Simulation summary

With ωB97M-V//PBE0-D3(BJ), we obtain for gaseous Fe(guan)3 (guan: N,N'-diisopropyl-2-dimethylamidoguanidinato) (remark: a ground state's spin is unsure) an energy of the doublet relative to the sextet of 35.8 kJ/mol and an energy of the quartet relative to the sextet of 54.2 kJ/mol.
Calculations on gaseous MnCp2 with ωB97M-V//ωB97X-D3(BJ) (remark: a ground state's spin is unsure) yield an energy of the doublet relative to the sextet of 12.3 kJ/mol.